Simulation summary

r2SCAN ΔSCF on r2SCAN+rVV10 geometries predicts that a surface F atom (bonded to Hf; 0.5 Å below the adsorbate-free surface's top heavy atom) beside intact adsorbed W(CO)6 on fluorinated (-111) face of monoclinic-phase HfO2 carrying 18.3 fluorine atoms per square nanometer (areal coverage of 0.76 per square nanometer) (remark: its lab check passed, but had no case like this; the surface is metastable, as it has a lower form; a bond of the surface opens) has a core-level F 1s binding energy (from the vacuum level of the adsorbate-free surface, calibrated to one measured line) of 691.08 eV.
PBEsol ΔSCF on r2SCAN+rVV10 geometries predicts that an F atom (bonded to C; one of 2 alike) of intact adsorbed CHF3 on hydroxylated monoclinic ZrO2(-111), with 4.5 bridging OH per nm² (coverage 0.75 per nm²) (remark: its lab check passed, but had no case like this) has a core-level F 1s binding energy (from the vacuum level of the adsorbate-free surface, calibrated to one measured line) of 693.61 eV.